formula, space group, case, theory, remark, surface energy [J/m²]
SiTe2, P63mc, (0001) surface, r2SCAN+rVV10, -, 0.2
α′-P4Se3(100) slab, "Pnma, no. 62", -, r2SCAN+rVV10, -, 0.1
O27PtZn26(110) slab, "I4/mmm, no. 139", -, r²SCAN, -, 0.9
AsCuGeTe(01-12) slab, "R3m, no. 160", -, r2SCAN+rVV10, -, 0.5
As2BaGeO6(110) slab, "Pa-3, no. 205", -, r²SCAN, perhaps lowered by a distortion, 0.5
Ge2Rh2Sm(001) slab, "I4/mmm, no. 139", alternate slab termination, r²SCAN, -, 1.3
Sr8Hf3Ge5O24, I41/a, (100) surface, r²SCAN, perhaps lowered by a distortion, 1.8
IrO2, Pa-3, (210) surface, r²SCAN, -, 2.2
Ba2CeThO6, P21/c, (001) surface, r²SCAN, -, 0.8
Al2CuN4V(102) slab, "I-42m, no. 121", -, r²SCAN, -, 2.3
Ca8F48Pa7Te(100) slab, "Fm-3m, no. 225", -, PBEsol, may be polar, 0.2
N5Ta4Ti(10-15) slab, "P-62m, no. 189", -, r²SCAN, -, 2.6
Al3Be2Li3S10Zn2(101) slab, "P21, no. 4", -, r²SCAN, -, 0.5
hexagonal BMg3N3(20-21) slab, -, -, r²SCAN, may be polar, 1.4
AgBi5Ni4(401) slab, "Cmcm, no. 63", treated as non-magnetic, r2SCAN+rVV10, -, 0.9
RhSiTi(110) slab, "Pnma, no. 62", -, r²SCAN, -, 2.4
C3GeTa4(0001) slab, "R-3m, no. 166", -, r²SCAN, -, 1.4
Ba2Fe2O5(111) slab, "P4/mmm, no. 123", -, r²SCAN, may be polar, 0.8
L12 Pt3Ge, Pm-3m, (110) surface, r²SCAN, -, 1.0
F32Ge7Hf3TcTi(101) slab, "P1, no. 1", -, r2SCAN+rVV10, -, 0.3
CoGe3La(110) slab, "I4mm, no. 107", treated as non-magnetic, r²SCAN, -, 1.2
C54 TiGe2, Fddd, (311) surface, r²SCAN, -, 1.3
Mg2O3Zn(100) slab, "P4/mmm, no. 123", -, r²SCAN, -, 1.0
AlRe4V2W(102) slab, "I4/mmm, no. 139", -, r²SCAN, -, 3.5